| crystal | symmetry | system | functional | remark | result |
|---|---|---|---|---|---|
| monoclinic (P21/c) ZrO2 | - | stress-free | HSE06 on r2SCAN+rVV10 geometries | not checked against measurements | total energy relative to the ferroelectric orthorhombic phase (Pca21) -62.7 meV per formula unit |
| a-Al₂O₃ on a-InGaZnO₄ | - | Zn atom (bonded to 4 O at 1.93 to 2.09 Å; 2.1 Å from the defect's centre; 6.8 Å into the amorphous InGaZnO4 from the interface) at an O vacancy (charge +2; 6.4 Å into the amorphous InGaZnO4 from the interface) in a stack | HSE06 | one small model of the interface; includes a wider rearrangement of the stack; atoms move off their sites; the defect has rebonded away from its first site | Zn IAO charge (ground state) 1.51 e |
| amorphous In-Ga-O with In:Ga = 1:1 | - | O atom (neighbours Ga at 1.86 Å (which has 5 O), In at 2.10 Å (5 O), In at 2.17 Å (6 O), Ga at 2.31 Å (5 O)), no defects, quench #2, broadening = 1 eV, energy calibrated to expt. ZnO peak | r2SCAN with half a core hole | not checked against measurements; a learned potential made the glass | O K-edge absorption cross section at the 1st of 3 peaks 0.87 Mb; maximum cross-section σ_max of O K-edge absorption peak 2 of 3 0.80 Mb; σ_abs at the 3rd of 3 O K-edge peaks 1.23 Mb |
| the gas-phase dissociative ionization e⁻ + LaOBr → LaBr⁺ + O + 2 e⁻ | - | - | PBE0-D3(BJ)//ωB97X-D3(BJ) | not checked against measurements | reaction threshold energy from thermochemistry at 0 K 13.17 eV |
| tetragonal CaRh₂Ge₂ | I4/mmm | - | RPBE | not checked against measurements | a-axis ρ₀λ figure of merit in the constant-mean-free-path approximation 21.5 ×10⁻¹⁶ Ω m²; c-axis ρ₀λ figure of merit in the constant-mean-free-path approximation 14.7 ×10⁻¹⁶ Ω m²; direction-averaged ρ₀λ product (constant mean free path approximation) 18.6 ×10⁻¹⁶ Ω m² |
| cassiterite (SnO₂) | - | Hᵢ-N_O complex, charge +1, spin 1/2, about Cs symmetry, nucleus: H with 1 O at 0.98 Å, part of the defect, 3.05 Å from the atom with the most spin | DD-PBE0 on HSE06 geometries | a lower, rearranged state exists | ¹H isotropic hyperfine coupling constant 0.66 MHz; ¹H anisotropic hyperfine constant b (A∥ = a + 2b) 2.49 MHz; ∫(ρ↑ − ρ↓) dV over the atom's Voronoi cell 0.000 electrons |
| ferroelectric orthorhombic (Pca2_1) HfO₂ with 3.12% uncompensated oxygen vacancies (per O site) | - | constrained to polar-phase (001) (ε_biaxial = 0%), own most stable orientation, Hf₃₂O₆₂ per cell | HSE06 on r2SCAN+rVV10 geometries | not checked against measurements | highest occupied level relative to that of the polar Pca2_1 film, aligned at the anions 0.00 eV; conduction-band-minimum shift from the polar Pca21 film's value, anion-aligned 0.00 eV |
| isolated neutral Sc–Lu atom pair | - | lowest-energy electronic solution found, classical scattering integral over the repulsive part of the pair potential, Sc impact on Lu at rest, energy as E_lab | scalar-relativistic r2SCAN | not checked against measurements | nuclear stopping cross section per target atom at a projectile energy of 126 eV 167 eV Å²; nuclear stopping cross section per target atom at a projectile energy of 377 eV 315 eV Å²; nuclear stopping cross section per target atom at a projectile energy of 1257 eV 583 eV Å²; nuclear stopping cross section per target atom at a projectile energy of 3771 eV 925 eV Å² |